Calculated properties

amorphous SiO2 with 4.1 OH per nm², reaction [C4H10O2Si]H* + MoCl5 → [C4H10O2Si]MoCl4* + HCl at a full inhibitor layer of butyltrihydroxysilane (bound by Si(nBu)(OH)3 + H* → SiC4H11O2* + H2O; 2.8 per nm²), 1.45 nm² cell, gas at 10 Pa
functional: transition-state theory on r²SCAN+rVV10
remark: not checked against measurements; an unconfirmed saddle; one patch of a glass that a learned potential made; the separated products may be too high; the slab has a lower form; with estimated vibrations
log10 of the net rate per site in s⁻¹ at 250 °C, for this reaction in the absence of competing ones: 0.9
log10 of the net rate per site in s⁻¹ at 400 °C, for this reaction in the absence of competing ones: 0.6
log10 of the net rate per site in s⁻¹ at 550 °C, for this reaction in the absence of competing ones: 0.4

a-Si₃N₄ with an areal density of 4.3 per nm² for NH₂ and 4.3 per nm² for NH, reaction Ru(dmbd)(CO)3 → RuC9H10O3(NH2)* (in which the surface's Si-N bond parts, with what it took from the surface in brackets; Ru(dmbd)(CO)3 = tricarbonyl(2,3-dimethylbutadiene)ruthenium), 1.16 nm² cell, gas at 10 Pa
functional: transition-state theory on rev-vdW-DF2//r²SCAN+rVV10
remark: this method missed its lab check on sticking probabilities; its edge-sharing tetrahedra may be unusually reactive; one patch of a glass that a learned potential made; the product can fall back, so it assumes a further step that takes 1 s; the slab has a lower form; with estimated vibrations
log10 of the net rate per site in s⁻¹ at 150 °C, for this reaction in the absence of competing ones: -16.1
log10 of the net rate per site in s⁻¹ at 250 °C, for this reaction in the absence of competing ones: -13.7
log10 of the net rate per site in s⁻¹ at 350 °C, for this reaction in the absence of competing ones: -13.0
log10 of the net rate per site in s⁻¹ at 450 °C, for this reaction in the absence of competing ones: -13.4